Computed values

compound, symmetry, functional, result
cubic MgNbRuRh, "F-43m, cubic", r2SCAN, DOS at the Fermi level 0.11 per eV per atom
tetragonal PtAu4Zn5, "P4/mmm, tetragonal", r2SCAN, unscreened free-carrier plasma energy ħω_p 8.29 eV; unscreened plasma energy (minimum over polarisation directions) 7.94 eV; −ε′/ε″ (633 nm) 2.2; solar absorptance of an opaque sample 19 %; daylight transmittance of a 10 nm film 38 %; hyperbolic bandwidth 0.00 eV
tetragonal Ba4Pd2O, "I4/mmm, tetragonal", r2SCAN, bulk modulus K 36 GPa
cubic MnIrPd6, "Fm-3m, cubic", r2SCAN, N(EF) including spin-orbit coupling 1.07 per eV per atom
orthorhombic MgCoGa, "Imma, orthorhombic", r2SCAN, cell volume per atom 14.6 A^3/atom
CrB-type ZrPd, -, r2SCAN, dip position in the reflection spectrum 400 nm; reflectivity at the dip 39 %
La4CoN, C2/m, r2SCAN+rVV10, magnetic moment on the cobalt atom 0.04 μB
monoclinic CuCoTeO6, "Pc, monoclinic", r2SCAN+U, electron effective mass for density of states calculations 8.8 mₑ; electron effective density of states (Nc) at 300 K 6.6e+20 cm^-3; energy of the next same-spin conduction band above the lowest conduction band 0.03 eV; hole effective mass 2.5 mₑ; density of states effective mass of holes 2.4 mₑ; NV (300 K) 9.1e+19 cm^-3